Computed values

formula & symmetry & method & result \\
\hline
HfNiPt6 & P4/mmm & r²SCAN & resistivity times mean free path along worst axis 12.7 ×10⁻¹⁶ Ω m² \\
CaNiCu & Imma & r²SCAN & resistivity times mean free path along worst axis 21.3 ×10⁻¹⁶ Ω m² \\
Ca2Au3Al4Si & P-4m2 & r²SCAN & resistivity times mean free path along worst axis 24.7 ×10⁻¹⁶ Ω m² \\
Cu2Zn7Ga2 & C2/m & r²SCAN & resistivity times mean free path along worst axis 14.3 ×10⁻¹⁶ Ω m² \\
Sr3Zn2Al4 & P-6m2 & r²SCAN & resistivity times mean free path along worst axis 25.6 ×10⁻¹⁶ Ω m² \\
Sc2Cr2Co15 & R-3m & r²SCAN & resistivity times mean free path along worst axis 17.2 ×10⁻¹⁶ Ω m²; spin polarisation of current 65 % \\
Zr2Ni2IrPtAl2 & P-4m2 & r²SCAN & resistivity times mean free path along worst axis 86.5 ×10⁻¹⁶ Ω m² \\
TaCr3Al2C2 & P3m1 & r²SCAN & resistivity times mean free path along worst axis 141 ×10⁻¹⁶ Ω m² \\